Calculated properties

| Compound | Case | Functional | Remark | Result |
|---|---|---|---|---|
| clean GaAs(110) | surface As atom (bonded to H and 3 Ga; 0.3 Å below the adsorbate-free surface's top heavy atom) beside the adsorbed product of the step NH3 → NH2* + H* (NH3 dissociates at a bond to H), adsorbed at a surface density of 0.74 × 10¹⁴ per cm² | HSE06 ΔSCF on r2SCAN+rVV10 geometries | its lab check passed, but had no case like this; its calibration, in a metal, may not carry over; the product may have lower forms | As 3d5/2 BE (vs. E_vac of the adsorbate-free surface, one-point calibration to experiment) 46.33 eV |
| clean Ta(110) | As atom (bonded to 4 Ta of the surface) of reacted AsH3 (split into As (on Ta) and 3 × H (on Ta)), adsorbed at a surface density of 0.81 × 10¹⁴ per cm² | RPBE ΔSCF on r2SCAN+rVV10 geometries | its lab check passed, but had no case like this; its calibration, in a metal, may not carry over; other products may be lower | As 3d5/2 binding energy (referenced to the Fermi level, calibrated to one measured line) 39.84 eV |